We ran GGA-PBEsol on a Ni-for-Al substitution in wurtzite AlN (space group P63mc, no. 186) (q = -1, 2 unpaired spins) (remark: from a small supercell, whose images affect the defect strongly; sensitive to a small gap between the defect's levels) and found that its stretching force constant between nickel and each of its 2 nearest nitrogen atoms is 4.9 eV/Å², its Ni–N stretching force constant for the 3rd nearest N atom is 6.0 eV/Å² and its spring constant along the line from nickel to the 4th closest nitrogen atom is 5.1 eV/Å².